DFT results

HSE06 + spin-orbit coupling run on α-strontium diphosphate, hole-type charge carriers finished: 900 K Seebeck coefficient when doped to 1e+18 carriers per cubic centimeter = 760 uV/K, 900 K Seebeck coefficient when doped to 1e+19 carriers per cubic centimeter = 561 uV/K, 900 K Seebeck coefficient when doped to 1e+20 carriers per cubic centimeter = 363 uV/K, 900 K Seebeck coefficient when doped to 1e+21 carriers per cubic centimeter = 169 uV/K
HSE06 + spin-orbit coupling run on Zr2Pt2InSb (zirconium platinum indium antimonide) (I-42d), hole-type charge carriers finished: 900 K Seebeck coefficient when doped to 1e+18 carriers per cubic centimeter = 621 uV/K, 900 K Seebeck coefficient when doped to 1e+19 carriers per cubic centimeter = 492 uV/K, 900 K Seebeck coefficient when doped to 1e+20 carriers per cubic centimeter = 298 uV/K, 900 K Seebeck coefficient when doped to 1e+21 carriers per cubic centimeter = 121 uV/K